Simulation summary

With revPBE, we obtain for Al1 In1 P2 (space group P3m1) a calculated widest gap near the Fermi level of 1.578 eV and a calculated gap between filled and empty levels of 1.578 eV. Measurements on Al0.5In0.5P (alloy, F-43m) find a smallest direct gap of 2.61 eV (film, 6e+17 carriers per cm³, p-type cladding layer in laser structure, photoreflectance). With PET-OMAD-S (machine-learned potential), we obtain for Nb3 O8 W1 (space group C2/m) a volume of 11 Å³/atom. Calculations on Se at the S position in S4 V5 (space group I4/m) (1/12 substitution) with r2SCAN yield a lattice constant a of 8.958 Å, a lattice constant c of 3.182 Å, a mean distance from the doped site to its 6 nearest neighbours of 2.497 Å and a change in volume per atom of 1.067 %. With PET-MAD-S 1.6 (machine-learned potential), we obtain for Al1 As4 Ga3 (space group Cm) a formation energy of -0.5 eV/atom. With r2SCAN+rVV10, we obtain for a neutral Y-site vacancy in Mn2 O7 Y2 (space group Fd-3m) (44 atoms per supercell, pure elements as reference) a formation energy of 13.7 eV. With PBE, we obtain for Co1 Ti5 (space group R-3m) a resistivity times mean free path, ρλ (along c) of 10.39 10⁻¹⁶ Ω m². Calculations on Au substituting for Pd in PdSe2 (space group Pa-3) (1 in 8) with vdW-DF-cx yield a density of states within about 0.4 eV of the Fermi level of 0.563 states/eV per atom. With HSE06@PBE, we obtain for a (0 0 1)-oriented surface of ditantalum pentoxide (space group C2/m) (slab thickness = 10.3 Å) a calculated band gap of 3.9 eV. In experiments on bulk Ta2O5 (phase not stated), the band gap is 4.0 eV (approximate). Calculations on a (11-20)-oriented surface of Na1 S1 Sb1 Se1 (space group R3m) (slab thickness = 6.1 Å) with PET-OMat-S (machine-learned potential) yield a surface energy of 0.4 J/m2. With PBEsol, we obtain for the (11-20) surface of CdSnAs2 (space group R-3m) (4.0 Å film) a surface energy of 0.4 J/m2. Calculations on Pb substituting for In in In4Sb3As (space group P-43m) (1 in 16) with PBE (remark: doubtful) yield a net spin moment of the cell of 0.249 μB and a largest spin moment on one atom of 0.029 μB. With PW91, we obtain for hafnium titanate (space group Pnc2) a calculated band gap of 3.1 eV. In experiments on HfTiO4 (orthorhombic, Pbcn), the optical gap is 3.42 eV (nanostructure, nanocrystalline sputtered film, allowed indirect transition, optical transmission). Calculations on Ge1 Si2 Sn1 (space group P3m1) with PBE yield a formation energy of 0.1 eV/atom. Calculations on As at the Se position (site 4 of 4) in Hf3 Se8 W1 (space group Pmm2) (1/16 substitution) with r2SCAN+rVV10 yield a density of states within about 0.4 eV of the Fermi level of 0.367 states/eV per atom. Calculations on a (0 1 0)-oriented surface of Ca1 F4 Hg1 (space group Cmmm) (slab thickness = 11.1 Å) with HSE06@PBE yield an electron affinity of 4.7 eV. With PBE, we obtain for Cd3PbSe4 (space group Pm-3m) a volume of 25 Å³/atom.